{"formula": "perovskite SrTiO3 with 5 Ba for Sr in 8 formula units", "case": "one quasi-random cell, stress-free", "xc": "r2SCAN+rVV10", "remark": "not checked against measurements", "energy relative to 0.375 perovskite SrTiO3 + 0.625 perovskite BaTiO3 [meV per formula unit]": 17.3}